First-principles data

| Crystal | Space group | Case | Method | Remark | Result |
|---|---|---|---|---|---|
| K2Pt | Fm-3m | - | DFT (PBEsol) | doubtful | volume 35 A^3/atom |
| trigonal ordered Ge0.75Si0.25 | P3m1 | (0001) biaxial strain, ε = -1.5% | DFT (PBEsol) | - | compression modulus 84 GPa |